{"formula": "amorphous GaZnO_x (Ga/Zn = 1/1)", "case": "O atom (bonded to 1 Ga and 3 Zn; 3.51 Å from the defect) at an O vacancy holding one H (charge -1; as H on metal; the missing O was bonded to 2 Ga and 1 Zn; nearest metals Ga at 1.9 Å, Zn at 1.9 Å, Ga at 2.4 Å, Zn at 3.2 Å and Ga at 3.3 Å)", "xc": "LAK on r2SCAN geometries", "remark": "such values missed their lab check; a learned potential made the glass; metals trap two of the electrons, and in HSE06 such forms are almost never as stable as charge +1", "NQCC C_Q for ¹⁷O [MHz]": -1.87}
{"formula": "the gas-phase ion-pair formation e⁻ + PHMe → PMe⁺ + H⁻ + e⁻", "xc": "ωB97M-V//ωB97X-D3(BJ)", "remark": "not checked against measurements", "0 K thermochemical threshold energy [eV]": 11.14}
{"formula": "SiO2 on Si(001) under 1.5% biaxial tension", "case": "model's 68 O atoms bonded to two Si in the amorphous SiO2 in a stack", "xc": "PBEsol on HSE06 geometries", "remark": "atoms' shifts narrowly missed their lab check; one small model of the interface", "average initial-state O 1s core-level shift relative to the mean binding energy inside the amorphous SiO2 [eV]": 0.05, "lowest initial-state O 1s BE shift with respect to the average line position inside the a-SiO2 [eV]": -0.25, "maximum initial-state O 1s core-level shift relative to the mean line inside the amorphous SiO2 [eV]": 0.36}
{"formula": "fluorinated bixbyite In2O3(111) at a coverage of 10.1 F atoms nm⁻²", "xc": "r2SCAN on r2SCAN+rVV10 geometries", "remark": "one of several forms of this termination", "out-of-plane ε∞ in the middle of a thin slab": 4.3}